Calculated properties

formula; symmetry; system; functional; remark; result
niobium monosulfide; No. 187; -; WC; -; "DOS near EF (about ±0.2 eV) 0.628 states/eV per atom; average vF 5.622 10⁵ m/s"
intermetallic ZrRuCoMg; No. 216; in the ZrRuCoAl lattice; DFT-HSE06; doubtful: the cells may be in different spin or electronic states, so their differences needn't come from the stated change; DOS near EF (about ±0.2 eV) 0.741 states/eV per atom
trigonal barium disilicide; -; -; DFT-HSE06; -; "DOS near EF (about ±0.2 eV) 0.205 states/eV per atom; average vF 6.731 10⁵ m/s"
infinite-layer nickelate GdNiO2; -; under an applied pressure of 12 GPa; DFT-PBEsol; -; "DOS near EF (about ±0.2 eV) 0.331 states/eV per atom; average vF 4.700 10⁵ m/s; spin polarization P close to the Fermi level -2.86 %; highest spin moment of any atom 6.843 Bohr magnetons"